Relaxed structures from a DFT study of these cases, among others:
- the reaction O(surface) + 2 HF(g) → 2 F(surface) + H2O(g) on a rearranged form of bare monoclinic ZrO2(001), after replacing 0.9 O per nm² by 2 F each
- the reaction O(surface) + F2(g) → 2 F(surface) + 1/2 O2(g) on a rearranged form of bare monoclinic ZrO2(001), after replacing 0.9 O per nm² by 2 F each
- the reaction O(surface) + 2 HF(g) → 2 F(surface) + H2O(g) on a rearranged form of bare monoclinic ZrO2(001), after replacing 2.8 O per nm² by 2 F each
- the reaction O(surface) + F2(g) → 2 F(surface) + 1/2 O2(g) on a rearranged form of bare monoclinic ZrO2(001), after replacing 2.8 O per nm² by 2 F each
- the removal of one surface atom as ZrF4(g) on a rearranged form of bare monoclinic ZrO2(001), after replacing 2.8 O per nm² by 2 F each
- the reaction O(surface) + 2 HF(g) → 2 F(surface) + H2O(g) on a rearranged form of bare monoclinic ZrO2(001), after replacing 5.6 O per nm² by 2 F each
- the reaction O(surface) + F2(g) → 2 F(surface) + 1/2 O2(g) on a rearranged form of bare monoclinic ZrO2(001), after replacing 5.6 O per nm² by 2 F each
- the removal of one surface atom as ZrF4(g) on a rearranged form of bare monoclinic ZrO2(001), after replacing 5.6 O per nm² by 2 F each

They can include metastable forms and reference structures, such as a clean host or a free molecule. Learned potentials proposed many of the starting structures, and made any amorphous part.

The surface at one coverage (F2O63Zr32), relaxed in r2SCAN+rVV10 with the first 24 atoms held:
97
Lattice="10.2553 0 0 0 10.4642 0 0 0 29" pbc="T T F"
O 4.068 3.734 2
O 9.196 3.734 2
O 4.068 8.966 2
O 9.196 8.966 2
O 1.314 1.067 2.239
O 6.441 1.067 2.239
O 1.314 6.299 2.239
O 6.441 6.299 2.239
Zr 2.827 5.001 2.896
Zr 7.954 5.001 2.896
Zr 2.827 10.233 2.896
Zr 7.954 10.233 2.896
Zr 0.121 2.426 3.085
Zr 5.249 2.426 3.085
Zr 0.121 7.658 3.085
Zr 5.249 7.658 3.085
O 1.55 3.726 3.686
O 6.678 3.726 3.686
O 1.55 8.959 3.686
O 6.678 8.959 3.686
O 3.697 1.302 3.989
O 8.825 1.302 3.989
O 3.697 6.534 3.989
O 8.825 6.534 3.989
O 3.956 3.977 4.603
O 9.081 3.998 4.615
O 3.965 9.226 4.568
O 9.092 9.22 4.59
O 0.924 1.582 4.992
O 6.053 1.585 4.981
O 0.924 6.813 4.982
O 6.064 6.802 4.955
Zr 2.494 2.836 5.51
Zr 7.623 2.83 5.5
Zr 7.642 8.046 5.487
Zr 2.518 8.054 5.476
Zr 4.8 0.225 5.807
Zr 9.943 0.21 5.821
Zr 4.84 5.438 5.799
Zr 9.932 5.471 5.826
O 1.229 4.188 6.348
O 1.228 9.387 6.344
O 6.382 9.428 6.296
O 6.371 4.149 6.36
O 3.283 6.519 6.709
O 8.386 6.524 6.718
O 3.232 1.3 6.756
O 8.381 1.311 6.756
O 3.649 9.105 7.107
O 3.597 3.853 7.231
O 8.742 3.868 7.246
O 8.788 9.111 7.177
O 5.701 6.26 7.592
O 0.476 1.011 7.705
O 5.598 1.015 7.692
O 0.529 6.29 7.71
Zr 2.103 4.996 8.136
Zr 2.13 10.215 8.128
Zr 7.231 10.217 8.103
Zr 7.233 5.023 8.174
Zr 4.482 7.656 8.398
Zr 9.469 2.375 8.49
Zr 9.613 7.74 8.535
Zr 4.332 2.348 8.553
O 6.082 8.814 8.914
O 0.753 3.656 9.002
O 5.801 3.785 9.046
O 0.922 8.941 9.11
O 2.973 6.508 9.319
O 2.798 1.211 9.445
O 7.886 1.332 9.406
O 8.137 6.549 9.352
O 3.448 9.099 9.663
O 8.361 9.275 9.803
O 3.106 3.938 9.92
O 8.234 3.998 9.94
O 5.414 6.789 10.258
O 5.133 1.612 10.402
O 0.057 1.521 10.47
O 0.19 6.973 10.504
Zr 1.485 2.922 10.834
Zr 2.023 7.896 10.805
Zr 6.582 2.925 10.87
Zr 6.887 8.098 10.88
Zr 4.192 5.403 10.968
Zr 9.154 5.544 11.044
Zr 3.893 0.019 11.122
Zr 8.75 0.449 11.115
O 5.53 9.425 11.575
O 0.38 4.228 11.729
O 5.511 4.216 11.873
O 2.32 9.5 11.911
F 2.799 1.815 12.033
O 2.942 6.513 11.951
O 7.82 6.601 11.961
O 7.712 1.755 12.052
F 8.297 9.329 12.311

The surface at one coverage (F6O61Zr32), relaxed in r2SCAN+rVV10 with the first 24 atoms held:
99
Lattice="10.2553 0 0 0 10.4642 0 0 0 29" pbc="T T F"
O 4.068 3.734 2
O 9.196 3.734 2
O 4.068 8.966 2
O 9.196 8.966 2
O 1.314 1.067 2.239
O 6.441 1.067 2.239
O 1.314 6.299 2.239
O 6.441 6.299 2.239
Zr 2.827 5.001 2.896
Zr 7.954 5.001 2.896
Zr 2.827 10.233 2.896
Zr 7.954 10.233 2.896
Zr 0.121 2.426 3.085
Zr 5.249 2.426 3.085
Zr 0.121 7.658 3.085
Zr 5.249 7.658 3.085
O 1.55 3.726 3.686
O 6.678 3.726 3.686
O 1.55 8.959 3.686
O 6.678 8.959 3.686
O 3.697 1.302 3.989
O 8.825 1.302 3.989
O 3.697 6.534 3.989
O 8.825 6.534 3.989
O 3.964 3.994 4.579
O 9.089 3.987 4.579
O 3.96 9.224 4.606
O 9.083 9.228 4.596
O 0.915 1.591 4.99
O 6.052 1.578 4.984
O 0.923 6.825 4.984
O 6.048 6.824 4.98
Zr 2.514 2.822 5.476
Zr 7.64 2.822 5.487
Zr 2.505 8.065 5.505
Zr 7.623 8.071 5.493
Zr 4.811 0.222 5.829
Zr 9.936 0.221 5.824
Zr 9.945 5.446 5.8
Zr 4.796 5.465 5.807
O 1.256 4.183 6.306
O 6.369 4.189 6.304
O 1.261 9.44 6.317
O 6.357 9.407 6.36
O 3.252 1.307 6.742
O 3.245 6.536 6.744
O 8.375 6.53 6.728
O 8.369 1.292 6.758
O 3.649 3.879 7.153
O 8.777 3.856 7.154
O 3.635 9.105 7.228
O 8.744 9.098 7.183
O 0.48 0.996 7.706
O 5.629 1.036 7.687
O 0.482 6.224 7.675
O 5.627 6.273 7.677
Zr 2.099 4.979 8.111
Zr 7.25 5.005 8.075
Zr 2.099 10.229 8.145
Zr 7.239 10.254 8.145
Zr 4.394 2.444 8.474
Zr 9.545 2.419 8.526
Zr 4.428 7.647 8.545
Zr 9.488 7.612 8.476
O 0.808 8.863 8.932
O 0.878 3.611 8.982
O 5.996 3.66 8.988
O 5.928 8.975 9.077
O 2.869 1.341 9.375
O 7.962 1.331 9.445
O 2.842 6.514 9.396
O 7.971 6.488 9.365
O 8.363 3.972 9.73
O 3.245 3.971 9.761
O 8.365 9.187 9.804
O 3.154 9.213 9.879
O 5.295 1.645 10.401
O 0.067 6.797 10.381
O 5.22 6.857 10.427
O 0.116 1.625 10.454
Zr 6.899 2.851 10.733
Zr 1.603 8.041 10.803
Zr 1.801 2.76 10.859
Zr 4.027 0.239 11.049
Zr 6.704 8.23 11
Zr 9.239 0.047 11.101
Zr 8.893 5.539 11.071
Zr 3.808 5.555 11.077
F 0.298 4.216 11.576
F 5.444 4.226 11.555
O 0.539 9.474 11.68
O 5.329 9.427 11.815
O 2.699 1.358 11.969
F 7.928 1.493 11.996
O 7.725 6.778 11.968
O 2.712 6.895 11.992
F 7.869 4.023 12.19
F 2.764 4.1 12.228
F 7.967 9.444 12.325

The surface at one coverage (F12O58Zr32), relaxed in r2SCAN+rVV10 with the first 24 atoms held:
102
Lattice="10.2553 0 0 0 10.4642 0 0 0 29" pbc="T T F"
O 4.068 3.734 2
O 9.196 3.734 2
O 4.068 8.966 2
O 9.196 8.966 2
O 1.314 1.067 2.239
O 6.441 1.067 2.239
O 1.314 6.299 2.239
O 6.441 6.299 2.239
Zr 2.827 5.001 2.896
Zr 7.954 5.001 2.896
Zr 2.827 10.233 2.896
Zr 7.954 10.233 2.896
Zr 0.121 2.426 3.085
Zr 5.249 2.426 3.085
Zr 0.121 7.658 3.085
Zr 5.249 7.658 3.085
O 1.55 3.726 3.686
O 6.678 3.726 3.686
O 1.55 8.959 3.686
O 6.678 8.959 3.686
O 3.697 1.302 3.989
O 8.825 1.302 3.989
O 3.697 6.534 3.989
O 8.825 6.534 3.989
O 3.959 3.993 4.586
O 9.097 3.996 4.579
O 3.957 9.225 4.583
O 9.098 9.221 4.571
O 0.921 1.593 4.988
O 6.045 1.593 4.988
O 0.916 6.826 4.998
O 6.044 6.823 4.989
Zr 2.506 2.838 5.497
Zr 7.644 2.828 5.476
Zr 2.507 8.067 5.495
Zr 7.647 8.053 5.471
Zr 4.798 0.226 5.812
Zr 9.951 0.207 5.812
Zr 9.942 5.445 5.828
Zr 4.804 5.452 5.819
O 1.267 4.21 6.32
O 6.383 4.203 6.289
O 1.264 9.423 6.325
O 6.379 9.428 6.282
O 8.375 1.289 6.744
O 3.225 1.297 6.773
O 3.227 6.533 6.791
O 8.373 6.532 6.76
O 8.762 3.859 7.144
O 8.769 9.091 7.131
O 3.649 3.861 7.168
O 3.652 9.094 7.162
O 0.497 0.997 7.677
O 5.588 0.986 7.682
O 0.483 6.235 7.719
O 5.591 6.218 7.686
Zr 2.149 5.016 8.133
Zr 7.209 4.975 8.098
Zr 7.216 10.221 8.059
Zr 2.157 10.266 8.128
Zr 4.373 2.403 8.544
Zr 9.521 2.387 8.468
Zr 4.358 7.625 8.522
Zr 9.494 7.633 8.488
O 0.847 3.64 8.924
O 6.003 3.59 8.945
O 5.99 8.813 8.939
O 0.825 8.911 8.976
O 7.926 1.288 9.384
O 7.919 6.523 9.427
O 2.823 1.324 9.482
O 2.78 6.597 9.512
O 8.388 3.93 9.721
O 3.235 9.222 9.743
O 8.333 9.194 9.687
O 3.218 4.025 9.761
O 0.043 1.629 10.368
O 5.22 1.562 10.389
O 5.232 6.778 10.377
O 0.001 6.934 10.421
Zr 6.852 8.013 10.707
Zr 1.678 8.114 10.71
Zr 6.876 2.747 10.811
Zr 1.617 2.965 10.784
Zr 8.951 0.252 11.024
Zr 9.105 5.326 11.048
Zr 3.893 0.286 11.265
Zr 3.918 5.492 11.31
F 5.414 4.058 11.503
F 5.411 9.294 11.467
O 0.368 4.274 11.573
F 0.303 9.485 11.609
F 2.222 1.343 11.971
O 7.786 1.445 11.972
F 2.253 6.571 11.999
F 7.813 6.671 12.022
F 7.873 9.196 12.117
F 2.878 3.888 12.232
F 7.816 4.125 12.169
F 2.741 9.151 12.179
F 4.568 0.807 12.963
F 4.642 6.096 12.965

The surface at one coverage (F18O55Zr32), relaxed in r2SCAN+rVV10 with the first 24 atoms held:
105
Lattice="10.2553 0 0 0 10.4642 0 0 0 29" pbc="T T F"
O 4.068 3.734 2
O 9.196 3.734 2
O 4.068 8.966 2
O 9.196 8.966 2
O 1.314 1.067 2.239
O 6.441 1.067 2.239
O 1.314 6.299 2.239
O 6.441 6.299 2.239
Zr 2.827 5.001 2.896
Zr 7.954 5.001 2.896
Zr 2.827 10.233 2.896
Zr 7.954 10.233 2.896
Zr 0.121 2.426 3.085
Zr 5.249 2.426 3.085
Zr 0.121 7.658 3.085
Zr 5.249 7.658 3.085
O 1.55 3.726 3.686
O 6.678 3.726 3.686
O 1.55 8.959 3.686
O 6.678 8.959 3.686
O 3.697 1.302 3.989
O 8.825 1.302 3.989
O 3.697 6.534 3.989
O 8.825 6.534 3.989
O 3.972 3.995 4.58
O 9.1 3.988 4.581
O 3.966 9.214 4.566
O 9.097 9.225 4.582
O 0.918 1.597 4.994
O 6.041 1.612 5.012
O 0.907 6.824 4.991
O 6.039 6.839 5.015
Zr 2.517 2.831 5.483
Zr 7.644 2.849 5.499
Zr 7.661 8.048 5.49
Zr 2.502 8.056 5.461
Zr 4.83 0.194 5.801
Zr 9.939 0.22 5.823
Zr 4.824 5.437 5.821
Zr 9.94 5.433 5.839
O 1.288 4.211 6.303
O 6.44 4.272 6.287
O 1.263 9.44 6.296
O 6.408 9.406 6.303
O 3.259 6.535 6.726
O 3.241 1.287 6.764
O 8.35 1.297 6.786
O 8.362 6.523 6.808
O 3.635 9.093 7.116
O 3.666 3.848 7.15
O 8.787 3.871 7.155
O 8.791 9.086 7.162
O 5.562 0.855 7.684
O 0.47 0.989 7.691
O 0.497 6.207 7.684
O 5.553 6.164 7.808
Zr 2.175 5.012 8.114
Zr 2.103 10.238 8.11
Zr 7.274 10.231 8.113
Zr 7.224 4.981 8.175
Zr 4.329 7.683 8.43
Zr 4.363 2.316 8.46
Zr 9.477 2.408 8.511
Zr 9.524 7.596 8.503
O 6.125 3.312 8.717
O 0.908 3.618 8.932
O 0.896 8.802 8.924
O 6.041 8.766 8.95
O 2.797 6.621 9.317
O 2.76 1.315 9.465
O 7.941 1.305 9.484
O 7.938 6.585 9.511
O 8.406 3.963 9.731
O 3.279 9.217 9.704
O 3.332 3.958 9.779
O 8.413 9.229 9.751
O 5.178 1.506 10.301
O 0.081 1.612 10.342
F 6.047 4.957 10.447
O 0.092 6.784 10.375
F 4.98 7.058 10.569
Zr 1.732 2.829 10.672
Zr 6.771 2.831 10.672
Zr 1.791 7.96 10.663
Zr 6.957 8.132 10.708
Zr 3.923 0.228 11.268
Zr 9.12 0.294 11.279
Zr 9.027 5.466 11.276
F 0.387 9.331 11.428
F 0.291 4.058 11.498
Zr 4.201 5.142 11.489
F 5.523 9.362 11.486
F 2.565 6.406 11.845
F 2.27 1.291 11.961
F 7.438 1.337 11.952
F 5.199 3.396 12.008
F 7.407 6.617 12.005
F 7.816 3.935 12.148
F 2.813 9.03 12.134
F 2.726 3.881 12.233
F 7.969 9.159 12.183
F 4.561 0.713 12.978
F 9.79 0.836 12.961
F 9.726 6.006 12.954
F 4.915 5.849 13.075

The surface at one coverage (F24O52Zr32), relaxed in r2SCAN+rVV10 with the first 24 atoms held:
108
Lattice="10.2553 0 0 0 10.4642 0 0 0 29" pbc="T T F"
O 4.068 3.734 2
O 9.196 3.734 2
O 4.068 8.966 2
O 9.196 8.966 2
O 1.314 1.067 2.239
O 6.441 1.067 2.239
O 1.314 6.299 2.239
O 6.441 6.299 2.239
Zr 2.827 5.001 2.896
Zr 7.954 5.001 2.896
Zr 2.827 10.233 2.896
Zr 7.954 10.233 2.896
Zr 0.121 2.426 3.085
Zr 5.249 2.426 3.085
Zr 0.121 7.658 3.085
Zr 5.249 7.658 3.085
O 1.55 3.726 3.686
O 6.678 3.726 3.686
O 1.55 8.959 3.686
O 6.678 8.959 3.686
O 3.697 1.302 3.989
O 8.825 1.302 3.989
O 3.697 6.534 3.989
O 8.825 6.534 3.989
O 3.978 3.995 4.566
O 9.106 3.995 4.566
O 3.978 9.227 4.566
O 9.106 9.227 4.566
O 0.825 1.75 5.092
O 5.953 1.75 5.092
O 0.825 6.982 5.092
O 5.953 6.982 5.092
Zr 2.496 2.899 5.514
Zr 7.624 2.899 5.514
Zr 2.496 8.131 5.514
Zr 7.624 8.131 5.514
Zr 4.801 0.214 5.793
Zr 9.928 0.214 5.793
Zr 4.801 5.446 5.793
Zr 9.928 5.446 5.793
O 1.438 4.494 6.14
O 6.566 4.494 6.14
O 1.438 9.726 6.14
O 6.566 9.726 6.14
O 3.227 1.321 6.798
O 8.355 1.321 6.798
O 3.227 6.553 6.798
O 8.355 6.553 6.798
O 3.7 3.871 7.152
O 8.827 3.871 7.152
O 3.7 9.103 7.152
O 8.827 9.103 7.152
O 0.381 0.802 7.777
O 5.508 0.802 7.777
O 0.381 6.034 7.777
O 5.508 6.033 7.777
F 1.227 3.204 8.178
F 6.354 3.204 8.178
Zr 2.123 5.089 8.157
Zr 7.25 5.089 8.157
F 1.227 8.436 8.178
F 6.355 8.436 8.178
Zr 2.123 10.321 8.157
Zr 7.25 10.321 8.157
Zr 4.389 2.346 8.418
Zr 9.517 2.346 8.418
Zr 4.39 7.578 8.418
Zr 9.517 7.578 8.418
O 2.901 1.384 9.413
O 8.029 1.384 9.413
O 2.901 6.616 9.413
O 8.029 6.616 9.413
F 3.67 4.058 9.623
F 8.797 4.058 9.623
F 3.67 9.29 9.623
F 8.797 9.29 9.623
O 1.14 4.917 10.185
O 6.268 4.917 10.184
O 1.14 10.149 10.184
O 6.268 10.149 10.184
O 0.285 2.296 10.304
O 5.412 2.296 10.304
O 0.285 7.529 10.304
O 5.412 7.529 10.304
Zr 1.837 1.364 11.21
Zr 6.964 1.363 11.209
Zr 1.837 6.596 11.209
Zr 6.964 6.596 11.21
Zr 4.942 3.997 11.393
Zr 10.07 3.997 11.393
Zr 4.942 9.229 11.393
Zr 10.07 9.229 11.393
F 3.415 0.08 11.905
F 8.543 0.08 11.905
F 3.322 2.7 11.875
F 8.45 2.7 11.875
F 3.415 5.312 11.905
F 8.543 5.312 11.905
F 3.322 7.932 11.875
F 8.45 7.932 11.875
F 0.778 0.203 12.611
F 5.906 0.203 12.611
F 0.943 2.817 12.623
F 6.07 2.817 12.623
F 0.778 5.435 12.611
F 5.906 5.435 12.611
F 0.943 8.049 12.623
F 6.07 8.049 12.623
